crystal	system	method	¹⁷O principal hyperfine coupling constant (smallest in magnitude) [MHz]	¹⁷O principal hyperfine coupling constant (middle by magnitude) [MHz]	principal component of A(¹⁷O) with the largest absolute value [MHz]	core-polarisation term of the isotropic ¹⁷O HFCC [MHz]
baddeleyite-type hafnium(IV) oxide	vanadium substituting for Hf, charge 0, spin 1/2, about C1 symmetry, nucleus: O with 1 V at 1.95 Å and 2 Hf at 2.05 to 2.06 Å, 1.95 Å from the atom with the most spin	hybrid DFT (HSE06)	-3.65	4.63	8.76	-1.21